First-principles data

Rb6OBr4 (space group R-3c); r2SCAN+rVV10; frequency of the highest phonon mode: 291 cm⁻¹; highest zone-center longitudinal optical phonon frequency: 291 cm⁻¹; average phonon frequency ⟨ω⟩: 92 cm⁻¹; equivalent Debye temperature for the first phonon frequency moment: 176 K; largest phonon band gap: 117 cm⁻¹; zero-point energy (ZPE): 17.1 meV/atom
Ba7Sc(BO3)6 (space group #148); r²SCAN (remark: may be too low, without LO-TO splitting); frequency of the highest phonon mode: 1250 cm⁻¹
Sc3IrO6 (space group R-3); r²SCAN; frequency of the highest phonon mode: 698 cm⁻¹; highest zone-center longitudinal optical phonon frequency: 698 cm⁻¹; average phonon frequency ⟨ω⟩: 372 cm⁻¹; equivalent Debye temperature for the first phonon frequency moment: 714 K; largest phonon band gap: 0 cm⁻¹; zero-point energy (ZPE): 69.2 meV/atom
LiHC2O2 (space group #2); r²SCAN; frequency of the highest phonon mode: 3177 cm⁻¹; average phonon frequency ⟨ω⟩: 805 cm⁻¹; equivalent Debye temperature for the first phonon frequency moment: 1544 K; largest phonon band gap: 1457 cm⁻¹; zero-point energy (ZPE): 149.7 meV/atom; specific heat capacity at constant volume cV (T = 298 K): 1.20 kJ/(kg K)
Zn3P2S8 (space group #118); r²SCAN; frequency of the highest phonon mode: 629 cm⁻¹; highest zone-center longitudinal optical phonon frequency: 629 cm⁻¹; average phonon frequency ⟨ω⟩: 256 cm⁻¹; equivalent Debye temperature for the first phonon frequency moment: 491 K; largest phonon band gap: 51 cm⁻¹; zero-point energy (ZPE): 47.6 meV/atom
HfTiO4 (space group #13); r²SCAN; frequency of the highest phonon mode: 861 cm⁻¹; highest zone-center longitudinal optical phonon frequency: 830 cm⁻¹; average phonon frequency ⟨ω⟩: 390 cm⁻¹; equivalent Debye temperature for the first phonon frequency moment: 748 K; largest phonon band gap: 0 cm⁻¹; zero-point energy (ZPE): 72.5 meV/atom
layered Li2MnO3; r2SCAN+U; frequency of the highest phonon mode: 718 cm⁻¹; highest zone-center longitudinal optical phonon frequency: 707 cm⁻¹; average phonon frequency ⟨ω⟩: 418 cm⁻¹; equivalent Debye temperature for the first phonon frequency moment: 801 K; largest phonon band gap: 0 cm⁻¹; zero-point energy (ZPE): 77.7 meV/atom
hexagonal BaZrSe3 (space group P63/mmc); r2SCAN+rVV10 (remark: has imaginary modes; may be too low, without LO-TO splitting); frequency of the highest phonon mode: 305 cm⁻¹
pyrite-type PbO2 (space group Pa-3); r²SCAN (remark: may be too low, without LO-TO splitting); frequency of the highest phonon mode: 570 cm⁻¹
NbMnP (space group #62); r²SCAN; frequency of the highest phonon mode: 415 cm⁻¹; average phonon frequency ⟨ω⟩: 249 cm⁻¹; equivalent Debye temperature for the first phonon frequency moment: 478 K; largest phonon band gap: 71 cm⁻¹; zero-point energy (ZPE): 46.3 meV/atom; specific heat capacity at constant volume cV (T = 298 K): 0.367 kJ/(kg K)
Na2Cu3Ge4O12 (space group #2); r²SCAN; frequency of the highest phonon mode: 905 cm⁻¹; highest zone-center longitudinal optical phonon frequency: 905 cm⁻¹; average phonon frequency ⟨ω⟩: 371 cm⁻¹; equivalent Debye temperature for the first phonon frequency moment: 713 K; largest phonon band gap: 166 cm⁻¹; zero-point energy (ZPE): 69.1 meV/atom
Ag5Cr2F12 (space group #12); r2SCAN+U; frequency of the highest phonon mode: 624 cm⁻¹; highest zone-center longitudinal optical phonon frequency: 624 cm⁻¹; average phonon frequency ⟨ω⟩: 232 cm⁻¹; equivalent Debye temperature for the first phonon frequency moment: 446 K; largest phonon band gap: 6 cm⁻¹; zero-point energy (ZPE): 43.2 meV/atom
Rb2MnF6 (space group #225); r2SCAN+U; frequency of the highest phonon mode: 673 cm⁻¹; highest zone-center longitudinal optical phonon frequency: 670 cm⁻¹; average phonon frequency ⟨ω⟩: 261 cm⁻¹; equivalent Debye temperature for the first phonon frequency moment: 500 K; largest phonon band gap: 165 cm⁻¹; zero-point energy (ZPE): 48.5 meV/atom
Zn2FeRh3O8 (space group #166); r2SCAN+U; frequency of the highest phonon mode: 647 cm⁻¹; average phonon frequency ⟨ω⟩: 375 cm⁻¹; equivalent Debye temperature for the first phonon frequency moment: 720 K; largest phonon band gap: 11 cm⁻¹; zero-point energy (ZPE): 69.8 meV/atom; specific heat capacity at constant volume cV (T = 298 K): 0.419 kJ/(kg K)
CsKYb2P2 (space group #99); r2SCAN+rVV10 (remark: may be too low, without LO-TO splitting); frequency of the highest phonon mode: 241 cm⁻¹
BaFe4O7 (space group P63/m); r2SCAN+U; frequency of the highest phonon mode: 808 cm⁻¹; average phonon frequency ⟨ω⟩: 338 cm⁻¹; equivalent Debye temperature for the first phonon frequency moment: 649 K; largest phonon band gap: 80 cm⁻¹; zero-point energy (ZPE): 62.9 meV/atom; specific heat capacity at constant volume cV (T = 298 K): 0.496 kJ/(kg K)
CaAs2O6 (space group #162); r²SCAN; frequency of the highest phonon mode: 786 cm⁻¹; highest zone-center longitudinal optical phonon frequency: 786 cm⁻¹; average phonon frequency ⟨ω⟩: 436 cm⁻¹; equivalent Debye temperature for the first phonon frequency moment: 837 K; largest phonon band gap: 0 cm⁻¹; zero-point energy (ZPE): 81.2 meV/atom
Mn2PdO6 (space group C2/m); r2SCAN+U+rVV10; frequency of the highest phonon mode: 677 cm⁻¹; highest zone-center longitudinal optical phonon frequency: 670 cm⁻¹; average phonon frequency ⟨ω⟩: 436 cm⁻¹; equivalent Debye temperature for the first phonon frequency moment: 836 K; largest phonon band gap: 22 cm⁻¹; zero-point energy (ZPE): 81.1 meV/atom
Sc2In4O9 (space group #165); r²SCAN; frequency of the highest phonon mode: 650 cm⁻¹; highest zone-center longitudinal optical phonon frequency: 650 cm⁻¹; average phonon frequency ⟨ω⟩: 337 cm⁻¹; equivalent Debye temperature for the first phonon frequency moment: 646 K; largest phonon band gap: 23 cm⁻¹; zero-point energy (ZPE): 62.6 meV/atom
Ca2BiVO6 (space group #36); r²SCAN; frequency of the highest phonon mode: 876 cm⁻¹; highest zone-center longitudinal optical phonon frequency: 876 cm⁻¹; average phonon frequency ⟨ω⟩: 339 cm⁻¹; equivalent Debye temperature for the first phonon frequency moment: 649 K; largest phonon band gap: 217 cm⁻¹; zero-point energy (ZPE): 63.0 meV/atom
SrSb2Se4 (space group #63); r2SCAN+rVV10 (remark: has imaginary modes; may be too low, without LO-TO splitting); frequency of the highest phonon mode: 209 cm⁻¹
Y2Ni2Ga (space group #71); r²SCAN; frequency of the highest phonon mode: 210 cm⁻¹; average phonon frequency ⟨ω⟩: 136 cm⁻¹; equivalent Debye temperature for the first phonon frequency moment: 261 K; largest phonon band gap: 0 cm⁻¹; zero-point energy (ZPE): 25.3 meV/atom; specific heat capacity at constant volume cV (T = 298 K): 0.329 kJ/(kg K)
Zr2RuPtBi2 (space group #122); r²SCAN; frequency of the highest phonon mode: 237 cm⁻¹; highest zone-center longitudinal optical phonon frequency: 230 cm⁻¹; average phonon frequency ⟨ω⟩: 141 cm⁻¹; equivalent Debye temperature for the first phonon frequency moment: 270 K; largest phonon band gap: 9 cm⁻¹; zero-point energy (ZPE): 26.2 meV/atom
Pb3(AsO4)2 (space group #14); r²SCAN; frequency of the highest phonon mode: 881 cm⁻¹; highest zone-center longitudinal optical phonon frequency: 881 cm⁻¹; average phonon frequency ⟨ω⟩: 316 cm⁻¹; equivalent Debye temperature for the first phonon frequency moment: 606 K; largest phonon band gap: 269 cm⁻¹; zero-point energy (ZPE): 58.7 meV/atom